| Compound | Symmetry | Case | Functional | Remark | Result |
|---|---|---|---|---|---|
| HfMoN | P3m1, no. 156 | - | HSE06 hybrid DFT | - | electronic density of states near the Fermi level (within about 0.4 eV) 0.273 states/eV per atom |
| LaPdTl | P31m, no. 157 | Ge_Tl, 1 out of 9 | r²SCAN+rVV10 | - | electronic density of states near the Fermi level (within about 0.4 eV) 0.570 states/eV per atom |
| Sr₂AuAl | R3m, no. 160 | - | DFT-LDA | - | electronic density of states near the Fermi level (within about 0.4 eV) 0.765 states/eV per atom |
| Sc₆Al₂O | Fm3̄m, no. 225 | S_O, 1 out of 4 | HSE06 hybrid DFT | - | electronic density of states near the Fermi level (within about 0.4 eV) 0.786 states/eV per atom |
| RuNi₃Si₄ | R3, no. 146 | Ge_Si (next to 6 Ni, 1 Ru and 6 Si), 1 out of 16 | DFT (PBEsol) | - | electronic density of states near the Fermi level (within about 0.4 eV) 0.314 states/eV per atom |
| TaZn₇ | Fm3̄m, no. 225 | Hg_Zn (next to 12 Zn), 1 out of 28 | r²SCAN+SOC | - | electronic density of states near the Fermi level (within about 0.4 eV) 0.301 states/eV per atom |
| Ru4RhAl5 | P4/mmm | - | DFT (PBEsol) | - | electronic density of states near the Fermi level (within about 0.4 eV) 0.633 states/eV per atom |
| Ti₅Se₄ | I4/m, no. 87 | S_Se, 1 out of 12 | r2SCAN meta-GGA | - | electronic density of states near the Fermi level (within about 0.4 eV) 0.742 states/eV per atom |
| La3Zn2Sn2 | Immm | neutral O interstitial, 35-atom cell | HSE06 hybrid DFT | - | electronic density of states near the Fermi level (within about 0.4 eV) 0.585 states/eV per atom |
| CrPt4PdP | P4/mmm | neutral Pd vacancy, 28-atom cell | r2SCAN meta-GGA | - | electronic density of states near the Fermi level (within about 0.4 eV) 0.631 states/eV per atom; spin polarisation near the Fermi level 63.94 %; total spin magnetic moment of the cell 13.7 Bohr magnetons; maximum spin magnetic moment on a single atom 3.393 Bohr magnetons |
| HfTiSe₃Te | P2₁/m, no. 11 | Sb_Ti, 1 out of 4 | r²SCAN+D3(BJ) | doubtful: the average over energy may be far from the value at the Fermi level itself, and can even change the other way | electronic density of states near the Fermi level (within about 0.4 eV) 0.201 states/eV per atom |
| Au₇AgGa₂Sb₂ | I4/mmm, no. 139 | Cᵢ⁰, supercell of 24 atoms | r2SCAN meta-GGA | - | electronic density of states near the Fermi level (within about 0.4 eV) 0.357 states/eV per atom |